DFT results

## (111) Mn$_{2}$Co$_{2}$NiSb$_{2}$ surface (P-4m2)
RPBE results
E$_{ad}$ of H using RPBE: -0.52 eV

## (100) B20 PdAl surface
RPBE results
E$_{ad}$ of H using RPBE: 0.12 eV
adsorption energy of CO calculated with the RPBE functional: -0.76 eV
relative adsorption energy E$_{ad}$(H) − E$_{ad}$(CO) at the RPBE level: 0.87 eV